First-principles data

gas-phase dissociative ionization e⁻ + GaBr3(NCMe) → GaBr2(NCMe)⁺ + Br + 2 e⁻, NCMe: acetonitrile | CCSD(T)//ωB97X-D3(BJ) (remark: not checked against measurements) | thermochemical threshold energy at 0 K: 9.99 eV
monoclinic HfO2(001)/amorphous SiO2 stack, O vacancy (charge +2; 1.9 Å into the amorphous SiO2 from the interface; nearest its centre are O at 2.3 Å, O at 2.6 Å and Si at 2.6 Å) in a stack | PBEsol on HSE06 geometries (remark: atoms' shifts narrowly missed their lab check; one small model of the interface; includes a wider rearrangement of the stack) | initial-state O 1s binding-energy shift caused by the defect (one atom 2.8 Å from the defect's centre): 1.02 eV | initial-state O 1s binding-energy shift caused by the defect (one atom 3.0 Å from the defect's centre): 0.64 eV | initial-state O 1s binding-energy shift caused by the defect (one atom 3.2 Å from the defect's centre): 0.67 eV | initial-state Hf 4f binding-energy shift caused by the defect (one atom 3.6 Å from the defect's centre): 0.70 eV | initial-state O 1s binding-energy shift caused by the defect (one atom 3.7 Å from the defect's centre): 0.53 eV | initial-state Si 2p binding-energy shift caused by the defect (one atom 3.8 Å from the defect's centre): 0.42 eV
CH3CHCH2* on ScSi(010) (Sc/Si termination, cell with c < a < b) | r2SCAN+rVV10//rev-vdW-DF2 (remark: the same calculation in rev-vdW-DF2 missed its lab check) | adsorption energy (negative if bound): -0.90 eV | formation energy (against CH4(g) and H2(g)): 2.27 eV
bimolecular gas-phase exchange SiHCl3 + SnCl4 → SiCl4 + SnHCl3 | PBE0-D3(BJ)//ωB97X-D3(BJ) (remark: not checked against measurements) | activation enthalpy at 298 K (from separated reactants, singlet path): 131.9 kJ/mol
CNTi2 (I4_1/amd), tin–vacancy pair moving on the titanium sublattice, an ordered alloy | optB86b-vdW on r2SCAN geometries (remark: the same calculation in r2SCAN missed its lab check; diffusion in real samples may be far faster) | activation energy of diffusion with equilibrium vacancies (against bulk Ti): 9.84 eV
the gas-phase protolysis NbH3Cp2 + HI → NbH3CpI + CpH | transition-state theory with Eckart tunneling on r2SCAN-D4//ωB97X-D3(BJ) (remark: the same calculation in ωB97M-V missed its lab check on rates; one step's saddle wasn't found in DFT) | log10 of the rate constant in cm³ molecule⁻¹ s⁻¹ (100 °C, high-pressure limit): -30.9 | log10 of the rate constant in cm³ molecule⁻¹ s⁻¹ (200 °C, high-pressure limit): -27.1 | log10 of the rate constant in cm³ molecule⁻¹ s⁻¹ (300 °C, high-pressure limit): -24.6 | log10 of the rate constant in cm³ molecule⁻¹ s⁻¹ (400 °C, high-pressure limit): -22.9
amorphous GaZnO_x (Ga/Zn = 1/5), O atom (bonded to 2 Ga and 1 Zn; 2.43 Å from the defect) at interstitial H (charge -1; as a hydroxyl; nearest metals Ga at 2.4 Å, Zn at 2.4 Å, Zn at 2.8 Å, Zn at 3.0 Å and Zn at 3.1 Å) | LAK on r2SCAN geometries (remark: such values missed their lab check; a learned potential made the glass; metals trap two of the electrons, and in HSE06 such forms are almost never as stable as charge +1; includes a lasting rearrangement of the glass) | quadrupole coupling C_Q of ¹⁷O: 4.88 MHz
aqueous cleavage of the Si-Si bond of SiH(OSiH3)2-SiH3 (a cluster model of silicon's native oxide) by water (helped by NH3), 3 further explicit waters, etchant at 1 mol/L, associative path | ωB97M-V/C-PCM//B3LYP-D4 (remark: this method missed its lab check) | Gibbs energy of the reactant complex relative to the separated reactants (25 °C): 40.8 kJ/mol | Gibbs energy of the first transition state relative to the separated reactants (Si-O forms and H transfer, 25 °C): 56.6 kJ/mol | Gibbs energy of the first intermediate relative to the separated reactants (adduct, 25 °C): 35.1 kJ/mol | Gibbs energy of the second transition state relative to the separated reactants (Si-Si breaks, 25 °C): 55.0 kJ/mol | Gibbs energy of the second intermediate relative to the separated reactants (with the bond broken and a new group on the center, 25 °C): 23.7 kJ/mol | Gibbs energy of the product complex relative to the separated reactants (25 °C): -94.9 kJ/mol
amorphous InGaO_x (In/Ga = 1/2), Ga atom (bonded to 5 O at 1.86 to 2.06 Å), defect-free, quenched sample 6 | r²SCAN (remark: such values missed their lab check; a learned potential made the glass) | quadrupole coupling C_Q of ⁷¹Ga: -7.1 MHz | field-gradient asymmetry η: 0.64
reaction Al(EtCp)I* → Al(EtCp)* + I* on Al/Co-terminated CoAl(110) | harmonic transition-state theory on RPBE//rev-vdW-DF2 (remark: an adsorbate's ring lies on the surface, and has nearly left its metal; an earlier saddle may be higher) | log10 of the forward rate constant in s⁻¹ (200 °C): 3.7 | log10 of the forward rate constant in s⁻¹ (300 °C): 5.2 | log10 of the forward rate constant in s⁻¹ (400 °C): 6.2
isolated W adatom on Ta(110) with 25% Mo in the top layer | RPBE (remark: not checked against measurements; the added element's arrangement is assumed) | hopping diffusion barrier in the easiest direction: 1.273 eV | barrier for exchange with a surface atom: 1.860 eV
Si(100)-(2×1), with one H on each dimer atom, band of the antisymmetric N-C stretch of CH3 bonded to N (mixed with the rock of CH3 bonded to N; one mode per cell) at the reacting site after the step Si-H* + Mo(NtBu)2(NMe2)2 → Si-Mo(NtBu)2(NMe2)* + HNMe2, 1.2 nm² cell | rev-vdW-DF2 (remark: the product may have lower forms) | harmonic wavenumber: 1143 cm-1
NiCl2* on Ni/Si-terminated NiSi(111) precovered with 5.2 CH3/nm², 1.16 nm² cell | rev-vdW-DF2 (remark: the layer rearranges into a higher form than its reference, and a lower one may exist; it may split as it lands) | shortest bond from adsorbate Ni to surface Si: 2.27 Å | shortest bond from adsorbate Ni to surface Ni: 2.52 Å | shortest bond from adsorbate Cl to surface Ni: 2.41 Å | shortest bond from adsorbate Cl to surface Si: 2.19 Å | longest Ni-Cl bond length within the adsorbate: 2.52 Å
amorphous In-Ga-Zn oxide (In:Ga:Zn = 1:1:2), random atom, defect-free | r2SCAN ΔSCF (remark: not checked against measurements; a learned potential made the glass) | core-level O 1s binding-energy shift (relative to its element's mean in the defect-free film, mean over the 3 sites where it's bonded to 1 Ga and 3 Zn): -0.02 eV | core-level O 1s binding-energy shift (relative to its element's mean in the defect-free film, mean over the 5 sites where it's bonded to 2 In, 1 Ga and 1 Zn): -0.01 eV | core-level O 1s binding-energy shift (relative to its element's mean in the defect-free film, mean over the 6 sites where it's bonded to 2 In and 2 Zn): -0.10 eV | core-level O 1s binding-energy shift (relative to its element's mean in the defect-free film, mean over the 3 sites where it's bonded to 3 In and 1 Zn): -0.18 eV | core-level O 1s binding-energy shift (relative to its element's mean in the defect-free film, mean over the 6 sites where it's bonded to 1 In, 1 Ga and 2 Zn): 0.04 eV
clean RuAl(110) surface, ordered monolayer of the alkyne C8H6 (R-C≡CH → RCC* + ½ H2, R = phenyl), 3.19 molecules per nm², 2 per cell | rev-vdW-DF2 (remark: this kind of calculation missed its lab check; r2SCAN+rVV10's magnetism here may be an artefact; such tilts were far too large) | mean tilt of the tails from the surface normal: 34 degrees
reaction SiH3Cl* → SiH2Cl* + H* on Si-terminated IrSi(011) (axes b < a < c) precovered with 7.6 Si per nm², 1.57 nm² cell | RPBE//rev-vdW-DF2 | reverse activation barrier from the separately adsorbed products: 1.33 eV | energy of the transition state relative to the gas-phase reactant: 0.53 eV | energy of the transition state less that on the clean surface, both relative to the gas: 0.24 eV
amorphous HfO2 with a surface OH density of 6.7 nm⁻², C atom (bonded to 3 H and Al) of intact adsorbed AlMeCl2, coverage 0.84 per nm² | r2SCAN on r2SCAN+rVV10 geometries (remark: one small patch, and a learned potential made the glass; partly dissociated, with a bond stretched by over 18%) | Bader charge of C (ground state): -0.69 e | Bader charge of C (with the core hole, counting its charge): -1.36 e | adsorbate's gain of Bader electrons with the core hole (which overstates the charge transfer): 0.12
3C-SiC (F-43m), interstitial K, in the lowest form on its migration path | PBEsol (remark: not checked against measurements) | relaxation volume (charge +1, Fermi level at the valence band top): 18.9 Å³ | relaxation volume (charge +1, Fermi level at the conduction band bottom): 18.3 Å³
amorphous GaZnO_x (Ga/Zn = 1/1), O atom (bonded to 2 Ga; 2.82 Å from the defect) at interstitial H (charge -1; as H on metal; nearest metals Zn at 1.6 Å, Zn at 1.8 Å, Ga at 3.1 Å, Ga at 3.1 Å and Zn at 3.3 Å) | LAK on r2SCAN geometries (remark: such values missed their lab check; a learned potential made the glass; usually not the lowest form at this charge) | quadrupole coupling C_Q of ¹⁷O: -5.97 MHz
zincblende boron nitride, H_i–O_N, charge +1, spin 1/2, about C3v symmetry, nucleus: N with 4 B at 1.51 to 1.57 Å, 2.05 Å from the atom with the most spin, mean of 3 alike | r2SCAN on HSE06 geometries (remark: this charge is never the stable one) | quadrupole coupling eQVzz/h of ¹⁴N: 0.63 MHz | net spin on the atom (in its Voronoi cell): 0.036 electrons
monoclinic zirconium oxide (P2_1/c), La_Zr–Ge_Zr, charge 0, spin 1/2, about C1 symmetry, nucleus: Zr with 7 O at 2.06 to 2.21 Å, 2.18 Å from the atom with the most spin | r2SCAN on HSE06 geometries (remark: a lower, rearranged state exists; the isotropic part lacks core polarization; in a test radical the isotropic part was over 25% off the all-electron value) | axial ⁹¹Zr hyperfine coupling b (A∥ = a + 2b): 0.35 MHz
bare TiN(100), Cl atom (bonded to Ti of the surface) of the adsorbed product of the step ZrCl4 → ZrCl3* + Cl*, coverage 0.86 per nm² | RPBE ΔSCF on r2SCAN+rVV10 geometries (remark: not checked against measurements; the product may have lower forms) | core-level Cl 2p3/2 binding-energy shift (relative to Cl bonded to Zr in gaseous ZrCl4, after adding the adsorbate-free surface's work function): -5.22 eV
second intermediate in Si–N bond cleavage of SiF3-N(CH3)SiH3 (SiCN cluster model) by HF in water, 3 further explicit waters, etchant at 1 mol/L, associative path; at this point: adduct | B3LYP-D4/C-PCM | Si-N distance (bond to the leaving group): 1.926 Å
the gas-phase ligand exchange HfF4 + SiH2I2 → HfF3I + SiH2FI | r2SCAN-D4//ωB97X-D3(BJ) (remark: not checked against measurements) | reaction enthalpy at 298 K: -16.3 kJ/mol
Ga2O3 in the amorphous state, H atom (of a hydroxyl; nearest O at 0.985 and 1.76 Å; its O has Ga at 1.89 Å (which has 4 O), Ga at 2.05 Å (5 O)) at interstitial H (charge -1; as a hydroxyl; nearest metals Ga at 2.3 Å, Ga at 2.3 Å, Ga at 2.4 Å, Ga at 2.5 Å and Ga at 2.9 Å) | r²SCAN (remark: such values missed their lab check, which had only other elements; a learned potential made the glass; metals trap two of the electrons; includes a lasting rearrangement of the glass) | quadrupole coupling C_Q of ²H: 0.223 MHz | field-gradient asymmetry η: 0.12
Si0.5Ge0.5(100), with OH on each dimer's Si and H on its Ge, on alternate sides of the row, band of the antisymmetric Si-O stretch of O bonded to two Si (one mode per cell) at the reacting site after the step O-H* + SiMe3(NMe2) → O-SiMe3* + HNMe2, 1.2 nm² cell | rev-vdW-DF2 (remark: not checked against measurements; one random arrangement of the alloy; the product may have lower forms) | infrared intensity (per cell, field normal to the surface): 190 km/mol
zinc-blende SZn (F-43m, #216), boron replacing zinc, μ_i = μ_i(pure element) for every species | rev-vdW-DF2 with HSE06 band edges (remark: not checked against measurements) | formation energy with Fermi level in mid gap: 1.95 eV | most stable charge with Fermi level in mid gap: 1 e
amorphous InGaO_x (In/Ga = 3/1), O atom (bonded to 1 In and 2 Ga at 1.81 to 2.20 Å), defect-free, quenched sample 5 | HSE06 on r2SCAN geometries (remark: such values missed their lab check; a learned potential made the glass) | quadrupole coupling C_Q of ¹⁷O: 5.68 MHz
SiO2/GaN(1-100) interface with a nearby oxygen vacancy, 4.5 Å into the amorphous SiO2 from interface 1, at a site bonded to 2 Si | TASK (remark: one site in one model; not converged with the cell's size; the same calculation in HSE06 missed its lab check) | transition level above valence band of GaN (+2/0): 0.71 eV
w-aluminium nitride, Zn_Al–O_N, charge 0, atom: O with 3 Al at 1.87 to 1.88 Å and 1 Zn at 2.25 Å, part of the defect | r²SCAN | Bader charge of O (ground state): -1.68 e
interstitial H in amorphous In-Ga-Sn oxide (In:Ga:Sn = 4:1:1), 155-atom sample no. 2 | r2SCAN + transition-state theory (remark: a learned potential made the glass; not checked against measurements) | ratio of the proton's diffusivity to the deuteron's (at 100 °C): 3.6 | ratio of the proton's diffusivity to the deuteron's (at 200 °C): 2.8 | ratio of the proton's diffusivity to the deuteron's (at 300 °C): 2.4 | ratio of the proton's diffusivity to the deuteron's (at 400 °C): 2.1
reaction Mo(C6H6)2(g) + 13/2 N2H4(g) → MoN(s) + 12 HCN(g) + 13 H2(g) | rev-vdW-DF2 (remark: this method missed its lab check, putting depositions too far uphill) | electronic reaction energy: 11.70 eV | reaction free energy with each gas at 1 bar (200 °C): -3.84 eV | reaction free energy with each gas at 1 bar (300 °C): -6.32 eV | reaction free energy with each gas at 1 bar (400 °C): -8.84 eV